According to r²SCAN+U+rVV10, MgNiO$_3$ [R$\bar{3}$, rhombohedral] has an E$_{form}$ of -1.66 eV atom⁻¹.
According to r²SCAN, SiO2 [P4122] has an E$_{form}$ of -3.04 eV atom⁻¹. In the lab, SiO2 (quartz α) shows a formation enthalpy of -910.9 kJ/mol.
According to r²SCAN+rVV10, β-SeO$_2$ has an E$_{form}$ of -0.75 eV atom⁻¹. Measurements on SeO2 (P42/mbc) find a formation enthalpy of -225.35 kJ/mol (298 K).
According to r²SCAN, Dy2NiCu3Si4 [P-4m2] has an E$_{form}$ of -0.70 eV atom⁻¹.
According to r²SCAN, NaCu5V2S8 [P-42m] has an E$_{form}$ of -0.79 eV atom⁻¹.
According to r²SCAN, MgTi$_3$N [Pm$\bar{3}$m, cubic] has an E$_{form}$ of -0.78 eV atom⁻¹.
According to r²SCAN+U, MnPtO4 [P21/c] has an E$_{form}$ of -1.24 eV atom⁻¹.
According to r²SCAN, ordered LuI$_{2.5}$Cl$_{0.5}$ [F222, orthorhombic] has an E$_{form}$ of -1.71 eV atom⁻¹.